DFT results

crystal, symmetry, system, method, result, experiment
Sc6Co5, I4/mmm, -, r2SCAN, root-mean-square Fermi velocity 4.63 10⁵ m/s; plasma frequency along a 3.90 eV; plasma frequency along b 3.90 eV; plasma frequency along c 3.03 eV, -
ilmenite cadmium titanate, -, "(01-12) surface plane, against: CdTe", "band alignment (HSE06, as a correction to r2SCAN+rVV10)", barrier for electrons from CdTe by HSE06 1.48 eV; barrier for holes from CdTe by HSE06 1.59 eV; limiting barrier from CdTe by HSE06 1.48 eV, -
Al48TiGe11O96, C2/m, -, HSE06, calculated band gap 4.67 eV, -
La4MgTi3O12, P-1, "neutral V(O) center, in the oxygen-rich limit", r2SCAN, defect formation energy 6.32 eV, -
RbCu2In9, P6/mmm, -, r2SCAN+rVV10, volume 25.1 Å³ per atom, -
lithium magnesium borate, P-6, -, r2SCAN+U, bulk modulus 106 GPa, -
La7YNb24O72, P1, -, r2SCAN, net moment 0.00 μB per atom, -
CuCdGaS3, I-42d, -, r2SCAN, energy of formation -0.72 eV per atom, -
Ag2MgGeSe4, I-4, Al on Ge's site, "the study of a defect (r2SCAN+rVV10, against HSE06's band edges)", "defect's formation energy in mid-gap, under the growth that favours it 0.29 eV", -
AlTeI, Pnnm, -, r2SCAN+rVV10, energy of formation -0.64 eV per atom, -
MgPt3O6, Cmmm, -, HSE06, calculated band gap 1.33 eV, -
GeSeS, P2_1/c, -, r2SCAN+rVV10, density 3.95 g/cm³; energy above competing phases 7 meV/atom; cohesive energy 3.62 eV/atom, GeSeS (α): density 4 g/cm³